Computed values

The band of the O-H stretch of OH bonded to two Al (mixed with the O-H stretch of weakly hydrogen-bonded OH bonded to two Al; one mode per cell) at the reacting site after the step O-H* + SiH2Cl2 → O-SiH2Cl* + HCl on hydroxylated α-Al2O3(0001), with 15.3 bridging OH per nm² (1.4 nm² cell) was studied in PBEsol (remark: not checked against measurements; the product may have lower forms; rough, from few k-points), where its in-plane IR intensity per cell (x + y) equals 160 km/mol.
Within r2SCAN+rVV10, the band of the antisymmetric deformation of CH3 bonded to C (2 modes per cell) at the reacting site before the step Et* + H* → C2H6 (earlier: C2H6 dissociates at a bond to H) on bare Ru(0001) (1.0 nm² cell) (remark: not checked against measurements) is found to have an infrared intensity per cell for polarization perpendicular to the surface of 0.1 km/mol.
The band of the rock of PH2 bonded to P (one mode per cell) at the reacting site after the step PH3(g) + H* → PH2* + H2(g) (at a surface P atom; with one H on each dimer) on H-covered In0.5Ga0.5P(001)-2×2 (in-plane cell area of 1.3 nm²) was studied in PBEsol (remark: not checked against measurements; the product may have lower forms), where its infrared intensity per cell for polarization perpendicular to the surface equals 0.1 km/mol.
The band of the Ge-H stretch of GeH bonded to Ge and two Si (one mode per cell) at the reacting site after the step SiH2Cl2(g) → SiHCl2* + H* (at two bonded surface atoms (bare Ge and bare Ge)) on Si(110) covered with hydrogen except at the reacting site (in-plane cell area of 1.3 nm²) was studied in rev-vdW-DF2 (remark: not checked against measurements; the product may have lower forms), where its infrared intensity per cell for polarization perpendicular to the surface equals 8.9 km/mol.
Within r2SCAN+rVV10, the band of the bend of OH bonded to Si (the lower in wavenumber of 2 such; one mode per cell) at the reacting site before the step O-Hf(C5H5)(NMe2)2* → O-HfH(C5H5)(NMe2)* + MeN=CH2 (earlier: HfCp(NMe2)3 binds at O-H and loses NMe2 as HNMe2) on α-cristobalite SiO₂(101) surface with 4.9 single silanol groups per nm² (in-plane cell area of 1.6 nm²) (remark: not checked against measurements) is found to have an infrared intensity per cell for polarization perpendicular to the surface of 1.5 km/mol.
The band of the Ge-H stretch of GeH bonded to three Ge (one mode per cell) at the reacting site before the step Ge-H* + SiMe3(NMe2) → Ge-NMe2* + SiHMe3 on Ge(100)-(2×1):H with one H bonded to each Ge of every dimer (in-plane cell area of 1.3 nm²) was studied in rev-vdW-DF2 (remark: not checked against measurements), where its infrared intensity per cell for polarization perpendicular to the surface equals 24 km/mol.
Within PBEsol, the band of the Si-N stretch of NH2 bonded to Si (mixed with the motion of the slab's own bonds; 3 modes per cell) at the reacting site before the step N-H* + Hf(NEtMe)4 → N-Hf(NEtMe)3* + HNEtMe on NH₂/NH-terminated β-Si₃N₄(0001) (6.0 NH₂ nm⁻², 6.0 NH nm⁻²) (in-plane cell area of 1.5 nm²) (remark: not checked against measurements) is found to have an infrared intensity per cell for polarization perpendicular to the surface of 45 km/mol.
Within r2SCAN+rVV10, the band of the Hf-O stretch of OH bonded to two Hf (mixed with the skeletal bend at Hf bonded to three Cl and three O; one mode per cell) at the reacting site after the step O-H* + HfCl4 → O-HfCl3* + HCl on hydroxylated monoclinic HfO2(-111), with 2.3 terminal OH and 2.3 bridging OH per nm² (1.3 nm² cell) (remark: not checked against measurements; the product may have lower forms; less sure, as it couples to atoms that were held) is found to have an infrared intensity per cell for polarization perpendicular to the surface of 4.7 km/mol.
The band of the antisymmetric Mg-F stretch of F bonded to three Mg (mixed with the motion of the slab's own bonds; 15 modes per cell) on fluorinated MgO(111), with 13.1 bridging F per nm² (in-plane cell area of 0.9 nm²) was studied in PBEsol (remark: not checked against measurements), where its infrared intensity per cell for polarization perpendicular to the surface equals 0.0 km/mol.
The band of the skeletal bend at CH bonded to two C (mixed with the bend of CH bonded to two C and Cu; C-C stretch of CH bonded to two C; the 2nd highest in wavenumber of 5 such; one mode per cell) at the reacting site after the step aniline → NHPh* + H* (aniline dissociates at a bond to H) on bare Cu(111) surface (in-plane cell area of 0.9 nm²) was studied in PBEsol (remark: not checked against measurements; the product may have lower forms), where its infrared intensity per cell for polarization perpendicular to the surface equals 0.3 km/mol.
The band of the C-H stretch of CH bonded to three Si (2 modes per cell) at the reacting site before the step H* + H* → H2(g) (at two neighbouring atoms of a step's edge (C-H and C-H); with very narrow terraces) on hydrogen-terminated 4H-SiC(0001) surface with bilayer-high steps (in-plane cell area of 2.6 nm²) was studied in PBEsol (remark: not checked against measurements; rough, from few k-points), where its in-plane IR intensity per cell (x + y) equals 0.0 km/mol.
Within PBEsol, the band of the twist of NH2 bonded to Al and Hf (mixed with the bend of NH bonded to three Al; wag of NH2 bonded to Al and Hf; one mode per cell) at the reacting site after the step N-H* + HfCl4 → N-HfCl3* + HCl on NH₂/H-terminated AlN(101̄0) (one NH₂ on each surface Al, one H on each surface N) (in-plane cell area of 0.9 nm²) (remark: not checked against measurements; the product may have lower forms) is found to have an infrared intensity per cell for polarization perpendicular to the surface of 44 km/mol.